First-principles data

clean Ru(0001), reaction Ru(tmm)(CO)3 → Ru(tmm)(CO)2* + CO* (Ru(tmm)(CO)3 = tricarbonyl(trimethylenemethane)ruthenium) at a full inhibitor layer of hexanethiol (bound by HexSH → C6H13S* + ½ H2; 5.7 per nm²), less one molecule per cell,, 1.57 nm² cell
functional: r2SCAN+rVV10
remark: the inhibitors move aside, over an unknown barrier
smaller reactive Ru-C separation at the transition state: 1.90 angstrom
max of the two reacting Ru-C distances at the TS: 2.70 angstrom
reacting Ru–Ru distance in the transition state: 2.94 angstrom